TASK run on an O vacancy with added 2 H near the interface of amorphous HfO2 on amorphous InGa3Zn2O8, 1.0 Å into the amorphous HfO2 from interface 1 (remark: one site in one model; shallow levels aren't counted; the passivant doesn't stay bonded at the defect; includes a wider rearrangement of the stack) finished: q(EF = E_VBM), a-InGa3Zn2O8 = 4 e, stable defect charge for the Fermi level at the bottom of the conduction band of amorphous InGa3Zn2O8 = 2 e
TASK run on an O vacancy near the interface of amorphous Al2O3 on amorphous InGa3Zn2O8, 1.2 Å into the amorphous Al2O3 from interface 1, at a site bonded to 2 Al + 1 Ga (remark: one site in one model; shallow levels aren't counted; a nearby site is lower; a lower state of another sort isn't counted; includes a wider rearrangement of the stack; a lower structure may be missing) finished: q(EF = E_VBM), a-InGa3Zn2O8 = 2 e, stable defect charge for the Fermi level at the bottom of the conduction band of amorphous InGa3Zn2O8 = 0.00 e